{"compound": "alpha-quartz GeO₂", "system": "N_{O}–Hᵢ pair, charge +1, spin 1/2, about C1 symmetry, nucleus: Ge with 3 O at 1.71 to 1.73 Å and 1 N at 1.91 Å, 1.91 Å from the atom with the most spin, mean of 2 alike", "method": "r2SCAN on HSE06 geometries", "e²qQ/h of ⁷³Ge [MHz]": -39.3, "spin-up minus spin-down electron count in the atom's Voronoi cell [electrons]": -0.009}